Simulation summary

PdCo₄Sc (space group F4̄3m, No. 216) | DFT-r2SCAN | shear modulus: 68.6 GPa | Young's modulus: 181 GPa | Poisson ratio: 0.32 | density: 8.23 g/cm³ | hydrostatic bulk modulus: 167 GPa | universal anisotropy index: 0.11